We ran DFT (r2SCAN) on BaZnH4 in No. 11 and found that its density is 4.09 g/cm³ and its cohesive energy is 2.57 eV/atom.